Computed values

Calculations on the etch step (*O)3Hf(OH) + HCl(g) → (*O)3HfCl + H2O(g) (HCl replacing OH; Hf in place of the reacting Si atom) on α-cristobalite SiO₂(101) surface with 4.9 single silanols/nm² (A_cell = 1.63 nm²) with r2SCAN+rVV10 (remark: the saddle covers only a later part of the step) yield a Hf-Cl distance at the transition state (a bond that the reaction forms) of 2.38 Å, a O-H distance at the transition state (a bond that the reaction forms) of 0.97 Å, a chlorine–hydrogen separation in the transition state for the bond that breaks of 3.44 Å and a hafnium–oxygen separation in the transition state for the bond that breaks of 3.48 Å.